Calculated properties

HISS gives an O vacancy with added N near the interface of amorphous Al2O3 on amorphous InGaZn4O7 (1.9 Å into the amorphous Al2O3 from interface 1) (remark: one site in one model; the glass itself may hold the carrier; includes a wider rearrangement of the stack; the same calculation in HSE06 missed its lab check) a transition level above valence band of amorphous InGaZn4O7 (+5/+4) of 0.79 eV. TASK gives oxygen interstitial near the heterointerface of an amorphous HfO₂ film on amorphous InGaZn₄O₇ (position 1.6 Å into a-HfO₂ from interface 2, 1 O nearest neighbours at charge +2, 1 Hf + 1 In + 2 Zn nearest neighbours at charge -2) (remark: one site in one model; the glass itself may hold the carrier; its depth differs with its charge; the same calculation in HSE06 missed its lab check) a transition level above valence band of amorphous InGaZn4O7 (+2/+1) of 0.42 eV.